formula  space group  case  theory  remark  result
CoB  Pnma  +1.6% biaxial strain in the (001) plane  WC  -  density of states within about 0.2 eV of the Fermi energy 0.249 states/eV per atom
LaPd2Al3  P6/mmm  -  HSE06  -  density of states within about 0.2 eV of the Fermi energy 0.282 states/eV per atom
CaLaAu4  Imm2  -  HSE06  -  density of states within about 0.2 eV of the Fermi energy 0.498 states/eV per atom
ordered In₀.₂Ga₀.₈P₀.₈Sb₀.₂  R3m  -  LDA  -  density of states within about 0.2 eV of the Fermi energy 0.142 states/eV per atom
NbFe₂In  Fm3̄m  (110) plane strained biaxially by -1%  revTPSS  -  density of states within about 0.2 eV of the Fermi energy 0.226 states/eV per atom; ⟨vF⟩ 1.448 10⁵ m/s; ΔE vs. the undeformed cell 4.103 meV per atom; mean in-plane stress σ∥ (positive = tensile) -4.382 GPa
ordered TiRh₂Si₀.₅Ge₀.₅  Cmmm  -  PBEsol  -  density of states within about 0.2 eV of the Fermi energy 0.469 states/eV per atom
Ag₅Y  P4/mmm  -  optB88-vdW  -  density of states within about 0.2 eV of the Fermi energy 0.392 states/eV per atom
TaSi₂C₃  P3m1  uniaxial strain ∥ [0001]: +2%, transverse dimensions constant  N12  -  density of states within about 0.2 eV of the Fermi energy 0.429 states/eV per atom; ΔE vs. the undeformed cell 6.045 meV per atom; σ_uniaxial (tensile > 0) 8.581 GPa
Zn₂NiSi  P6₃/mmc  -  PBEsol  -  density of states within about 0.2 eV of the Fermi energy 0.287 states/eV per atom; polycrystalline shear modulus in the Voigt-Reuss-Hill approximation 53.16 GPa; E_VRH 141.4 GPa; elastic tensor component C11 267.8 GPa; elastic tensor component C12 133.1 GPa; elastic tensor component C13 57.96 GPa
La₂Ir₂Zn  Immm  using the La₂Ni₂Zn cell parameters  PBEsol  -  density of states within about 0.2 eV of the Fermi energy 0.739 states/eV per atom; direction-averaged Drude plasma frequency 4.498 eV; orientationally averaged ρλ figure of merit 11.40 10⁻¹⁶ Ω m²
CuSn2  Fm-3m  on the lattice of PdSn2  PBEsol  doubtful  density of states within about 0.2 eV of the Fermi energy 0.510 states/eV per atom; ⟨vF⟩ 10.67 10⁵ m/s
Mg2IrCu3  R-3m  -  PBEsol  -  density of states within about 0.2 eV of the Fermi energy 0.432 states/eV per atom; polycrystalline shear modulus in the Voigt-Reuss-Hill approximation 55.37 GPa; E_VRH 145.7 GPa; elastic tensor component C11 209.8 GPa; elastic tensor component C12 83.70 GPa; elastic tensor component C13 90.92 GPa
BaOsRuO6  P312  -  r2SCAN  -  density of states within about 0.2 eV of the Fermi energy 0.554 states/eV per atom
HfSe3  P21/m  -1.5% uniaxial strain along [010]  rVV10  -  density of states within about 0.2 eV of the Fermi energy 0.116 states/eV per atom; ΔE vs. the undeformed cell 2.138 meV per atom; σ_uniaxial (tensile > 0) -1.762 GPa
GeSbTe3  R3m  -2.4% uniaxial strain along [1-100], other dimensions held  r2SCAN  -  density of states within about 0.2 eV of the Fermi energy 0.423 states/eV per atom
SrCu₄Sb₂  R3̄m  -  HSE12s  -  density of states within about 0.2 eV of the Fermi energy 0.146 states/eV per atom